* (0001) Pd$_{3}$MnO$_{8}$ surface (R$\bar{3}$m): r²SCAN surface energy per unit area 1.57 J m⁻²
* KLi2(OH)3 (P21/m): r2SCAN+rVV10 volume 9.2 Å^3/atom